Calculated properties

| Crystal | Space group | System | Method | Remark | Result | experiment |
|---|---|---|---|---|---|---|
| SnGeSi4 | P3m1 | Ga_{Ge} center (next to 1 Ge and 3 Si), 1 in 6 | SG4 | doubtful: it includes the strain energy of another functional's geometry | substitution energy -0.06 eV | - |
| zinc-blende beryllium sulphide | - | Ge_{S} center, 1 in 27 | HSE | - | theoretical max. energy gap near EF 1.311 eV; theoretical gap between the highest occupied and lowest unoccupied levels 0.000 eV; total spin magnetic moment of the cell 2 μB; largest atomic spin magnetic moment 0.477 μB | undoped BeS (F-43m): band gap = 5.5 eV |
| Pt3Ag3Te8 | R-3m | neutral Te-on-Ag antisite (6-fold site), 28-atom cell, from the pure elements | GGA-PBEsol | doubtful | formation energy E_f 0.34 eV | - |
| La3AuAg3 (100) | Imm2 | 7.4 Å film | optPBE-vdW | doubtful: it includes the strain energy of another functional's geometry | surface energy γ 0.93 J/m^2 | - |
| In2GeTe (110) | I-42d | 4.5 Å film | HISS | - | valence band maximum below the vacuum level 5.50 eV | - |
| vacancy-ordered double perovskite cesium hexabromotellurate | - | Cl_{Br} center, 1 in 24 | HSE | - | substitution energy -0.20 eV | - |
| BaCuSn | C2/m | - | LDA | without LO-TO splitting | maximum zone-center phonon frequency (no LO-TO splitting) 232 1/cm | - |
| CdZnO2 | Cmc21 | (010) surface, 12.6 Å film | HSE12 | - | theoretical band gap 1.73 eV | - |
| Sn2SiGeTe6 | P31m | - | r²SCAN+rVV10 | - | ΔEf -0.17 eV per atom | - |
| Co3PdN | Pm-3m | In_{Pd} center, 1 in 8 | r²SCAN | - | substitution energy 0.27 eV | - |
| moganite (silicon dioxide) | C2/c | Br_{O} center (site 1 of 3), 1 in 24 | DD-RSH-CAM | doubtful | theoretical max. energy gap near EF 5.218 eV | undoped SiO2 (phase not stated): band gap = 9.0 eV (300 K) |
| CaCo2SiP | I4mm | Fe_{Co} center, 1 in 10 | r²SCAN | - | substitution energy 0.36 eV | - |
| Sr2CaBN3 (110) | P4/mmm | 5.2 Å film | r²SCAN+SOC | doubtful: it includes the strain energy of another functional's geometry | surface energy γ 0.58 J/m^2 | - |
| ThPt2 (100) | I4/mmm | 6.2 Å film | GGA-PBEsol | doubtful | DOS within ~0.2 eV of EF 0.431 states/eV per atom | - |
| Hf6NiTe2 | P31m | v_{Hf}^{0} center (11-fold site), 27-atom cell | GGA-PBEsol | - | DOS within ~0.4 eV of EF 0.669 states/eV per atom | - |
| Ca2Au4Ga3Sn | P-4m2 | neutral Sn-on-Ga antisite (4-fold site), 30-atom cell, from the pure elements | AM05 | doubtful: it includes the strain energy of another functional's geometry | formation energy E_f 0.14 eV | - |